{"compound": "amorphous indium gallium oxide with an atomic In:Ga ratio of 1:2", "system": "O atom (bonded to 3 Ga; 2.77 Å from the defect) at an O vacancy (charge 0; the missing O was bonded to 3 Ga; nearest metals Ga at 1.4 Å, Ga at 1.6 Å, Ga at 2.3 Å, In at 3.2 Å and In at 3.7 Å)", "method": "DFT (r2SCAN)", "remark": "not checked against measurements; a learned potential made the glass; includes a lasting rearrangement of the glass; with the core hole its sign may differ", "O 1s XPS binding energy shift (initial-state approximation) referenced to the mean of all O sites in the defect-free film [eV]": 0.65, "O 1s BE shift (initial state only, same atom, defective minus pristine) [eV]": 0.45}
{"compound": "reactant complex of the gas-phase oxygen transfer Ir(hfac)(CO) + N2O → IrO(hfac)(CO) + N2", "system": "singlet; hfac: hexafluoroacetylacetonate", "method": "ωB97X-D3(BJ)", "S − ΣS(free reactants) at 298 K, 1 bar [J/(mol K)]": -157.6, "r(Ir–N) for the extra bond linking the two reactants [Å]": 1.97, "Ir–N Mayer BO (additional inter-reactant bond)": 0.66, "net charge of the first reactant fragment from Hirshfeld population analysis [e]": -0.13}
{"compound": "ZnO (zinc oxide)", "system": "N_O-Ag_Zn pair, charge 0, spin 1, about C1 symmetry, nucleus: Zn with 3 O at 1.95 Å and 1 N at 2.08 Å, 2.08 Å from the atom with the most spin", "method": "hybrid DFT (HSE06)", "remark": "the ground state is unsure", "⁶⁷Zn quadrupolar coupling constant CQ [MHz]": 25.5, "quadrupole asymmetry parameter": 0.15, "∫(ρ↑ − ρ↓) dV over the atom's Voronoi cell [electrons]": 0.055, "s-projected spin magnetization within the atom's PAW sphere [electrons]": -0.003, "p-orbital spin population in the atom's PAW sphere [electrons]": 0.022, "Nd↑ − Nd↓ in the atom's PAW sphere [electrons]": 0.036}
{"compound": "alpha-Al2O3", "space_group": "R-3c", "system": "Si on Al's site, net spin 1 μB at charge 0 and 0 μB at charge -1, in a metastable form at charge -1", "method": "DFT (r2SCAN)", "remark": "one charge is never the lowest (negative U); such values missed their lab check", "emission linewidth at 0 K for hole capture by the -1 charge state [eV]": 0.85}
{"compound": "bare RuO2(110)", "system": "ordered monolayer of the phosphonic acid C18H39O3P (R-PO(OH)2 → RPO3H* + H*, R = octadecyl, H* on a surface anion), 5.1 molecules per nm², 2 per cell", "method": "optB88-vdW on rev-vdW-DF2 geometries", "remark": "not checked against measurements; r2SCAN+rVV10's magnetism here may be an artefact; not every molecule is bonded to the surface; protons moved, so the layer isn't quite the equation's product; without spin, though the layer may be magnetic", "energy change per molecule on reaction of the gas with the uncoated surface (negative if energy is released) [eV]": -4.54}
{"compound": "RuO4 adsorbed on bare GaN(10-10)", "system": "coverage 1.01 per nm², intact", "method": "rev-vdW-DF2//r²SCAN+rVV10", "remark": "not checked against measurements; the gap nearly closes, so it's sensitive to the cell and method; at best metastable, as a reacted form is lower in r2SCAN+rVV10", "energy of adsorption, negative when adsorption is favorable [eV]": -1.85}
{"compound": "amorphous indium gallium zinc oxide with an atomic ratio of In:Ga:Zn = 4:1:1", "system": "O atom (bonded to 3 In and 1 Ga; 3.65 Å from the defect) at an O vacancy with one H 3.7 Å away (charge -1; as H on metal; the missing O was bonded to 4 In; the metals nearest to the vacant site are Ga at 1.7 Å, In at 1.7 Å, In at 1.8 Å, In at 3.2 Å and Zn at 3.6 Å)", "method": "DFT (r2SCAN)", "remark": "not checked against measurements; a learned potential made the glass; it may ionize in a larger cell; metals trap two of the electrons, and in HSE06 such forms are almost never as stable as charge +1; without the cell's charged background, about 0.2 eV higher per unit of positive charge; with the core hole its sign may differ", "O 1s XPS binding energy shift (initial-state approximation) referenced to the mean of all O sites in the defect-free film [eV]": -0.19, "O 1s BE shift (initial state only, same atom, defective minus pristine) [eV]": -0.19}
{"compound": "antipolar orthorhombic (Pbca) ZrO2 with S on 1.56% of the anion sites", "system": "stress-free, Zr32O63S cell", "method": "r²SCAN+rVV10", "remark": "not checked against measurements", "ΔE vs. Pca2_1 [meV per formula unit]": -16.0}